When Sr3ZnAs2O9 [P-3m1, No. 164] is calculated with the RPA on formation and cohesion (on r2SCAN's orbitals) (remark: from grey As), the energy of formation from the elements within the RPA is -2.297 eV/atom. We ran the RPA on formation and cohesion (on r2SCAN's orbitals) on Pd5InAs [P4/mmm] (remark: from fcc In and grey As) and found that its energy of formation from the elements within the RPA is -0.54 eV/atom.